When a gain peak (mostly the O-C stretch of CH3 bonded to O) in the infrared difference spectrum (after less before, reacting groups only, field normal to the surface, 20 cm-1 line width) of the step O-H* + SiPh(OMe)3 → O-SiPh(OMe)2* + MeOH on hydroxylated α-Al2O3(0001), with 15.3 bridging OH per nm² (1.4 nm² cell) is calculated with r²SCAN+rVV10 (remark: such values missed their lab check in r2SCAN+rVV10; the product may have lower forms), the harmonic wavenumber is 1103 cm-1.
When atomic Cl adsorbed on Rh(100) is calculated with r²SCAN+rVV10//rev-vdW-DF2 (remark: the same calculation in rev-vdW-DF2 missed its lab check), the adsorbate binding energy (negative = attractive) is -4.08 eV and the ΔE_f [HCl(g)/H2(g) reference] is -1.81 eV.
When the band of the Hf-O stretch of OH bonded to Hf and La (one mode per cell) at the reacting site after the step O-HfCl3* + H2O → O-HfCl2(OH)* + HCl (earlier: HfCl4 binds at O-H and loses Cl as HCl) on hydroxylated (0001) face of La2O3 in the hexagonal phase with an areal density of 10.0 OH per nm² (cell covering 1.2 square nanometres) is calculated with rev-vdW-DF2 (remark: such values missed their lab check in r2SCAN+rVV10; one of several forms of this termination; the product may have lower forms; less sure, as it couples to atoms that were held), the harmonic wavenumber is 498 cm-1.
When Pca2₁ ZrO2 with La on 12.5% and Mo on 6.25% of the cation sites (unstressed, one Zr26La4Mo2O64 SQS, uniform polarization inversion, polar → tetragonal → reversed polar) is calculated with HSE06 on r²SCAN+rVV10 geometries (remark: the tetragonal structure is distorted), the theoretical energy gap (at the transition state) is 3.26 eV.
When an O atom (bonded to 1 In, 1 Ga and 2 Zn; 2.72 Å from the defect) at an O vacancy with one H 2.5 Å away (charge +1; as H on metal; the missing O was bonded to 3 Ga; the metals nearest to the vacant site are Ga at 1.8 Å, Ga at 2.2 Å, Ga at 2.3 Å, Zn at 2.8 Å and Ga at 3.1 Å) in a-In–Ga–Zn–O with cation ratio In:Ga:Zn = 1:4:1 is calculated with LAK on r²SCAN geometries (remark: such values missed their lab check; a learned potential made the glass), the ¹⁷O C_Q is -2.83 MHz.
We ran rev-vdW-DF2//r²SCAN+rVV10 on the etch reaction InF3(s) + PEt3(g) → InF3(PEt3)(g) of InF3 in its bulk form (space group R-3c) (remark: only r2SCAN+rVV10 has a lab check's verdict) and found that its overall reaction energy, normalised to the number of atoms removed is 1.19 eV.
When Sc on Hf's site next to Ti on Hf's site in monoclinic HfO2 (space group P21/c) (charge 0, spin 1/2, about C1 symmetry, nucleus: Hf with 7 O at 2.03 to 2.22 Å, 2.15 Å from the atom with the most spin) is calculated with PBEsol on HSE06 geometries (remark: a lower, rearranged state exists; the isotropic part lacks core polarization), the A_iso(¹⁷⁷Hf) is -12.3 MHz and the axial part (A∥ − A_iso)/2 of the ¹⁷⁷Hf hyperfine tensor is -0.32 MHz.
When RP Sr4Zr3O10 ((001) film biaxially strained by +2%, P21/c structure, indexed on the parent RP cell with a ≤ b, single domain, clamped at constant strain, 0 K) is calculated with DFT-LDA (remark: not checked against measurements; the Ruddlesden-Popper cell can't hold tilts that may lower it), the out-of-plane dielectric constant between fields of ±1 MV/cm is 19.1, the induced polarization along the film normal at E = 1 MV/cm is 1.60 μC/cm2 and the capacitive energy density at 1 MV/cm (E ⊥ film plane) is 0.80 J/cm³.
We ran rev-vdW-DF2 on CH3OH(ads) → CH3O(ads) + H(ads) on Mo(110) at a CO precoverage of 7.1 nm⁻² (1.12 nm² of surface per periodic cell) (remark: not checked against measurements) and found that its ΔE_rxn (species adsorbed separately) is -1.07 eV.
When Zn interstitial at the Sb-core 90° Shockley partial dislocation in GaSb (space group F-43m) (Burgers vector 1/6⟨112⟩, line along ⟨110⟩, glide plane (111), core structure: glide set, with the double-period reconstruction, one defect per 17.3 Å of line) is calculated with HSE06 on r²SCAN geometries (remark: the same calculation in r2SCAN missed its lab check in Si; the core shifts or is rebuilt, so it depends on the defects' spacing; includes the potential of a charged line, which depends on the cell; an electronic state is unsure), the binding energy to the dislocation (positive = attractive) at a Fermi level 0.1 eV above the VBM is 0.65 eV and the binding energy to the dislocation (positive = attractive) at a Fermi level 0.58 eV above the VBM is 1.45 eV.
When an O vacancy holding one H (charge 0; as H on metal; the missing O was bonded to 2 Ga and 1 Zn; nearest metals Zn at 1.8 Å, Ga at 2.0 Å, Ga at 2.8 Å, Ga at 3.7 Å and Ga at 4.0 Å) in low-density amorphous InGaZnO4 (5.24 g/cm³) is calculated with LAK on r²SCAN geometries (remark: not checked against measurements; a learned potential made the glass; this form is never the stable one in HSE06), the standard deviation σ of the entire In, Ga and H hyperfine pattern in ESR is 673.5 mT, the standard deviation of the complete electron paramagnetic resonance line shape from hyperfine coupling to all indium, gallium and hydrogen nuclei but the single largest contributor is 12.0 mT and the participation ratio (PR) of the spin density as a fraction of a roughly 170-atom cell is 0.024.
When SiBr2 on (110)-oriented tetragonal MoSi2 with a mixed Mo/Si terminating layer is calculated with r²SCAN+rVV10//rev-vdW-DF2 (remark: the same calculation in rev-vdW-DF2 missed its lab check; some starts fell apart, so it may be short-lived), the adsorbate binding energy (negative = attractive) is -3.21 eV and the formation energy referenced to gas-phase HBr, SiH4 and H2 is -3.15 eV.
We ran r2SCAN meta-GGA on SiO2 (001) (space group P4_2/mnm) (rutile type, slab thickness 16.0 Å, relaxed in a 1×1 in-plane cell, interplanar spacing across the cut 1.33 Å, both sides terminated by Si and O, Si lying 1.27 Å beneath the topmost atom) (remark: may depend on the slab's thickness) and found that its vertical shift from the bulk lattice site (positive towards the vacuum) is 0.19 angstrom, its lateral displacement relative to the bulk-terminated position is 0.00 angstrom, its Bader effective charge Q is 3.25 e and its closest Si-O contact is 1.768 angstrom.
We ran r²SCAN+rVV10 on a free-standing (211) film of 5 cation layers cut from antipolar orthorhombic (Pbca) Hf0.5Zr0.5O2 (indexed on a 10.0 × 5.2 × 5.1 Å cell, Hf and Zr in alternate planes, with 4 H2O taken up on each face per 90 Å² cell) (remark: not checked against measurements; sensitive to the arrangement of H) and found that its (d_4,5 − d_bulk)/d_bulk for cation planes numbered from the face with higher E_vac is 0.2 %.
When the reaction AlI3* → AlI2* + I* on Al/Ir-terminated IrAl(110) precovered with 9.8 F per nm² (1.02 nm² cell) is calculated with optB88-vdW//rev-vdW-DF2 (remark: the same calculation in rev-vdW-DF2 missed its lab check on clean surfaces' barriers; the surface itself rearranges; the layer rearranges into a higher form than its reference, and a lower one may exist; an adsorbate has partly split; it may split as it lands; a ligand has nearly left the adsorbed molecule; the layer has a lower arrangement that the search missed; the barrier may be too high, as the path starts above the reactants' lowest state; the saddle has no imaginary mode on a rigid slab; the search may have missed a lower arrangement of the layer; may include a further rebuilding of the surface), the reaction barrier measured from the adsorbed reactant is 0.39 eV.
We ran PBEsol on r²SCAN geometries on Nb migration by the vacancy mechanism in ScAl (space group Pm-3m) (on Al's site, paired with a vacancy of Al) (remark: not checked against measurements; the whole cell distorts, so it may depend on the cell's size; an upper bound; activation energies built on it missed their lab check) and found that its barrier to long-range 3D migration is 2.75 eV and its E_saddle,max (solute hops) − E_min (solute–vacancy pair) is 2.17 eV.
When substitutional In at the Si site 5.1 Å below the Si/Ti-terminated Ti5Si3(0001) surface is calculated with rev-vdW-DF2 (remark: this method missed its lab check on pure metals; run without spin, though it may be magnetic), the substitution energy E_sub with InH3 gas minus 3/2 H2 as the In reservoir and solid Si as the Si reservoir is 0.13 eV.
When the etch step (*Si)2(*SiCl)Si• + Cl2(g) → (*Si)2(*SiCl)SiCl + Cl(g) (the dangling bond taking Cl from Cl2) on Cl-terminated Si(100)-(2×1) (one Cl per dimer atom) (computational cell spanning 1.18 nm² in the surface plane) is calculated with HSE06-D3(BJ)//r²SCAN+rVV10 (remark: its k-points omit Γ, so the gap may be too wide), the theoretical E_gap (thin slab, incl. surface states, before reaction) is 1.48 eV, the highest occupied level of the slab relative to the vacuum level before reaction is -6.32 eV, the slab LUMO energy vs. vacuum before the reaction step is -4.84 eV, the theoretical E_g (thin slab with surface states, after the step, any gaseous product desorbed) is 1.95 eV, the top of the slab's occupied states relative to vacuum at the end of the step, with any evolved gas removed is -6.55 eV and the vacuum-aligned lowest unoccupied level of the product slab, free of gaseous products is -4.59 eV.
When a defect pair of Si at the B position and C at the N position in h-BN (at the measured lattice, charge +1, spin 1/2, about Cs symmetry, nucleus: B with 2 N at 1.43 to 1.44 Å and 1 C at 1.51 Å, 1.51 Å from the atom with the most spin, mean of 2 alike) is calculated with PBEsol on HSE06 geometries, the a_iso(¹¹B) is -15.3 MHz, the A_dip(¹¹B) (A∥ = A_iso + 2A_dip) is 2.11 MHz, the ¹¹B nuclear quadrupole coupling eQV_zz/h is 3.77 MHz and the local spin population from Voronoi analysis is 0.027 electrons.
We ran HSE06 hybrid DFT on a defect pair of Fe at the Ga position and Be at the Ga position in β-Ga2O3 (space group C2/m) (lowest formation energy configuration for each q) (remark: not checked against measurements) and found that its relaxation volume ΔV_rel of the 0 charge state is -6.2 Å³.
When vacancy-assisted Hf migration in RuAl (space group Pm-3m) (substitutional on the Al site, paired with V_Al) is calculated with optB86b-vdW on r²SCAN geometries (remark: not checked against measurements; a structure wasn't relaxed in its final electronic state; the vacancy wasn't relaxed in its final electronic state; in the lowest pair an atom of Ru has filled the Al vacancy and left its own site empty), the solute–vacancy binding energy (positive = attractive) is 0.05 eV.
We ran DD-r²SCAN on a defect pair of a Cu vacancy and Zn at the Cu position in Cu2O (space group Pn-3m) (lowest formation energy configuration for each q) (remark: not checked against measurements) and found that its minimum principal component of the elastic dipole tensor for q = 0 (positive = expansive) is -18.0 eV, its middle principal value of the elastic dipole tensor P_ij at q = 0 (positive = expands the crystal) is -13.6 eV and its maximum eigenvalue of the elastic dipole tensor P_ij for q = 0 (positive = expansive) is -13.0 eV.
We ran dielectric-dependent range-separated hybrid r²SCAN on an adatom of Zr on free-standing monolayer 2H-MoS2 (remark: the same atoms are lower as another defect; a charge is only barely stable; such values missed their lab check) and found that its charge-state transition level (0/-1) referenced to the VBM is 2.61 eV, its charge-state transition level (0/-1) under the CBM is 0.14 eV and its CTL (0/-1) w.r.t. vacuum is -4.05 eV.
When an O atom (neighbours Ga at 1.92 Å (which has 6 O), In at 2.13 Å (6 O), In at 2.20 Å (6 O), In at 2.23 Å (5 O)) in amorphous In-Ga oxide (In:Ga = 3:1) (defect-free, quenched sample 6, 1 eV broadening, energy scale calibrated to ZnO's measured peak) is calculated with LAK with a full core hole on r²SCAN geometries (remark: such values missed their lab check; a learned potential made the glass), the O K-edge absorption onset at a cross section of 0.25 Mb is 531.98 eV, the intensity-weighted mean energy of the O K-edge absorption (528–548 eV) is 539.03 eV, the O K-edge XAS peak position (1st of 2 peaks) is 535.0 eV and the O K-edge XAS peak position (peak 2 of 2) is 541.3 eV.